DFT results

Crystal & Case & Method & Remark & E_a,app (from the gas-phase reactant) [eV] \\
\hline
N₂H₄(ads) → NH₂NH(ads) + H(ads) on chd-precovered (1.3 nm⁻²) Ru(0001) & 1.59 nm² cell, chd: 1,3-cyclohexadiene & rev-vdW-DF2 & this method missed its lab check on clean surfaces' barriers; the search may have missed a lower arrangement of the layer; any barrier to entering the layer is left out & -0.60 \\